Computed values

At the r2SCAN+rVV10 level, the reaction In-O + H2O → In-OH + H-O of one molecule with one In-O bond in InGaZnO₄ glass (at one 2.09 Å bond picked as typical, with the attacked In bonded to 5 O, and the leaving O to 1 Ga, 1 Zn and 1 In at angles of 102° and 137° to the bond, in the product) (remark: a learned potential made the glass; other bonds change too; the attacked bond doesn't fully break; the search may have missed a lower form) shows a Bader charge of the attacked In of 1.95 e, a Bader charge of the leaving O of -1.32 e, a Bader charge of the molecule's O of -1.30 e and a Bader charge of the transferred H of 0.63 e.